H-passivated Si(111) surface with one H bonded to each top-layer Si, band of the rock of CH3 bonded to Si (mixed with the antisymmetric Si-C stretch of CH3 bonded to Si; the lower in wavenumber of 2 such; 2 modes per cell) at the reacting site after the step Si-H* + SiMe3(NMe2) → Si-SiMe3* + HNMe2, 1.2 nm² per periodic cell
functional: r2SCAN+rVV10
remark: the product may have lower forms
harmonic band position averaged over modes with intensities as weights: 745 cm⁻¹

Q³ α-cristobalite SiO2(101) surface (4.9 SiOH nm⁻²), band of the antisymmetric C-H stretch of CH3 bonded to N (the lower in wavenumber of 2 such; 7 modes per cell) at the reacting site after the step O-H* + Mo(NMe2)4 → O-Mo(NMe2)3* + HNMe2, 1.6 nm² per periodic cell
functional: r2SCAN+rVV10
remark: such values missed their lab check in r2SCAN+rVV10; the product may have lower forms
harmonic band position averaged over modes with intensities as weights: 3019 cm⁻¹
anharmonicity-corrected wavenumber (Morse model): 2869 cm⁻¹
ν̃_harm with H replaced by ²H: 2237 cm⁻¹

ZB InP, vacant phosphorus site complexed with a beryllium substitutional on indium, charge 0, Cs symmetry, local vibrational mode: the 5th highest of 9, mostly of atoms other than the defect's Be, in a phonon gap
functional: DFT-r2SCAN
remark: its lab check passed, but had no case like this
harmonic wavenumber: 283 cm⁻¹

hexagonal La2O3, vacant oxygen site complexed with a silicon substitutional on lanthanum, charge +3, at a 4-fold site of O, 6-fold site of O and a 4-fold site of O, C1 symmetry, local vibrational mode: the 3rd highest of 4, mainly a stretch of O-Si
functional: RPBE at r2SCAN's lattice
remark: its lab check passed, but had no case like this
harmonic wavenumber: 758 cm⁻¹

amorphous InGaZnO4 with 6.9 OH per nm², band of the bend of OH bonded to Ga and Ti (the lower in wavenumber of 2 such; one mode per cell) at the reacting site after the step O-H* + TiCl4 → O-TiCl3* + HCl, 1.2 nm² cell
functional: r2SCAN+rVV10
remark: such values missed their lab check in r2SCAN+rVV10; one small patch, and a learned potential made the glass; the product may have lower forms
harmonic wavenumber: 604 cm⁻¹

cubic Y2O3 in Ia-3, N on O's site, charge +4, C1 symmetry, local vibrational mode: the 3rd highest of 3, mostly of atoms other than the defect's N
functional: RPBE at r2SCAN's lattice
remark: its lab check passed, but had no case like this
harmonic wavenumber: 672 cm⁻¹

bare Ta(110), band of the bend of CH bonded to two C and two Ta (mixed with the C-C stretch of CH bonded to two C and Ta; the highest in wavenumber of 9 such; one mode per cell) at the reacting site after the step RuCp2 → Ru(C5H5)* + C5H5*, 1.2 nm² cell
functional: DFT-PBEsol
remark: such values missed their lab check in r2SCAN+rVV10; the product may have lower forms
harmonic wavenumber: 1275 cm⁻¹

Si0.5Ge0.5(100) with every dimer's Si capped by OH and its Ge by H, the OH groups on alternate sides of the row, band of the antisymmetric deformation of CH3 bonded to Si (6 modes per cell) at the reacting site after the step O-H* + SiMe3(NMe2) → O-SiMe3* + HNMe2, 1.2 nm² per periodic cell
functional: rev-vdW-DF2
remark: one random arrangement of the alloy; the product may have lower forms
harmonic band position averaged over modes with intensities as weights: 1400 cm⁻¹

4H-SiC(0001):OH (1 OH per top Si), band of the O-H stretch of hydrogen-bonded OH bonded to Si (the 2nd highest in wavenumber of 3 such; one mode per cell) at the reacting site after the step O-H* + Hf(NMe2)4 → O-Hf(NMe2)3* + HNMe2, 1.0 nm² per periodic cell
functional: r2SCAN+rVV10
remark: an idealized termination; the product may have lower forms
harmonic wavenumber: 3477 cm⁻¹
ν̃_harm with H replaced by ²H: 2535 cm⁻¹

clean monoclinic HfO2(-111) surface, band of the Si-O stretch of O bonded to two Hf and Si (one mode per cell) at the reacting site after the step SiCl4 → SiCl3* + Cl*, 1.3 nm² per periodic cell
functional: DFT-PBEsol
remark: such values missed their lab check in r2SCAN+rVV10; the product may have lower forms
harmonic wavenumber: 943 cm⁻¹

wurtzite AlN in P63mc, beryllium substitutional on aluminum complexed with a beryllium substitutional on aluminum, charge -1, Cs symmetry, local vibrational mode: the only one, in a phonon gap
functional: DFT-r2SCAN
remark: its lab check passed, but had no case like this
harmonic wavenumber: 592 cm⁻¹

bare Ru(0001), band of the skeletal bend at CH bonded to two C, Pt and Ru (mixed with the bend of CH bonded to two C, Pt and Ru; the higher in wavenumber of 2 such; one mode per cell) at the reacting site after the step Pt(MeCp)Me3 → C9H15Pt* + H* (Pt(MeCp)Me3 dissociates at a C-H bond of the ring's methyl), 1.0 nm² cell
functional: DFT-PBEsol
remark: such values missed their lab check in r2SCAN+rVV10; the product may have lower forms
harmonic wavenumber: 857 cm⁻¹

2H-MoS2, oxygen substitutional on sulfur complexed with a fluorine substitutional on sulfur, 2H polytype, at the measured lattice, charge +1, C3v symmetry, local vibrational mode: the highest of 3, shared by the defect's F and O
functional: DFT-PBEsol
harmonic wavenumber: 559 cm⁻¹

zinc-blende ZnSe in F-43m, Al on Zn's site next to In on Zn's site, charge 0, Cs symmetry, local vibrational mode: the 3rd highest of 3
functional: PBEsol at r2SCAN's lattice
ω_harm (64-site cell, 1 k-point): 268 cm⁻¹

quartz-type GeO2, nitrogen substitutional on oxygen complexed with a nitrogen substitutional on oxygen, charge +1, C1 symmetry, local vibrational mode: the 3rd highest of 5, in a phonon gap
functional: PBEsol at r2SCAN's lattice
remark: its lab check passed, but had no case like this
harmonic wavenumber: 757 cm⁻¹

pristine Au(111) slab, band of the antisymmetric N-C stretch of CH3 bonded to N (mixed with the rock of CH3 bonded to N; one mode per cell) at the reacting site after the step SiMe3(NMe2) → SiMe3* + NMe2*, 1.2 nm² per periodic cell
functional: DFT-PBEsol
remark: such values missed their lab check in r2SCAN+rVV10; the real surface's full reconstruction is left out; the product may have lower forms
harmonic wavenumber: 1142 cm⁻¹

NH2/NH-terminated amorphous Si3N4 (4.3 NH2/nm², 4.3 NH/nm²), band of the antisymmetric N-H stretch of hydrogen-bonded NH2 bonded to Si (one mode per cell) at the reacting site after the step N-H* + SiMe3(NMe2) → N-SiMe3* + HNMe2, 1.2 nm² per periodic cell
functional: DFT-PBEsol
remark: such values missed their lab check in r2SCAN+rVV10; one small patch, and a learned potential made the glass; the product may have lower forms
harmonic wavenumber: 3501 cm⁻¹

ZrSiO4 in I41/amd, P on Si's site next to interstitial H, charge -2, C1 symmetry, local vibrational mode: the highest of 2, mainly a stretch of P-H
functional: DFT-r2SCAN
remark: the structure may be metastable in r2SCAN
harmonic wavenumber: 2552 cm⁻¹
harmonic vibrational frequency of the deuterated defect (H → D): 1832 cm⁻¹

ordered Hf0.5Zr0.5O2 in Pc, nitrogen substitutional on oxygen complexed with a magnesium substitutional on hafnium, polar orthorhombic phase, Hf and Zr in alternate (001) planes, charge +2, at a 3-fold site of O, C1 symmetry, local vibrational mode: the 2nd highest of 2, an asymmetric O-N-O stretch
functional: RPBE at r2SCAN's lattice
remark: its lab check passed, but had no case like this
harmonic wavenumber: 897 cm⁻¹

pristine Mo(110) slab, gain peak (mostly the antisymmetric deformation of CH3 bonded to Al and Mo) in the infrared difference spectrum (after less before, reacting groups only, field normal to the surface, 20 cm-1 line width) of the step AlHMe2 → AlMe2* + H*, 1.1 nm² per periodic cell
functional: r2SCAN+rVV10
remark: such values missed their lab check in r2SCAN+rVV10; the product may have lower forms
harmonic wavenumber: 1420 cm⁻¹

pristine W(110) slab, band of the W-O stretch of O bonded to Mo and W (mixed with the Mo-O stretch of O bonded to Mo and W; one mode per cell) at the reacting site after the step MoOCl4 → MoOCl3* + Cl*, 1.1 nm² per periodic cell
functional: r2SCAN+rVV10
remark: such values missed their lab check in r2SCAN+rVV10; the product may have lower forms
harmonic wavenumber: 633 cm⁻¹

zinc-blende GaP, phosphorus-on-gallium antisite defect, charge +1, Td symmetry, local vibrational mode: the 2nd highest of 2, 3-fold degenerate, in a phonon gap
functional: DFT-r2SCAN
remark: its lab check passed, but had no case like this; the cell may be too small
harmonic wavenumber: 276 cm⁻¹
ω_harm (64-site cell, 1 k-point): 267 cm⁻¹

pristine Al(111) slab, band of the bend of CH bonded to two C and Ru (mixed with the bend of CH bonded to two C; the 2nd highest in wavenumber of 6 such; one mode per cell) at the reacting site after the step RuCp2 → Ru(C5H5)* + C5H5*, 1.1 nm² per periodic cell
functional: rev-vdW-DF2
remark: such values missed their lab check in r2SCAN+rVV10; the product may have lower forms
harmonic wavenumber: 1238 cm⁻¹

2H-WSe2, nitrogen substitutional on selenium, 2H polytype, at the measured lattice, charge -1, C3v symmetry, local vibrational mode: the 2nd highest of 3, mainly a stretch of W-N, degenerate
functional: DFT-HSE06
harmonic wavenumber: 580 cm⁻¹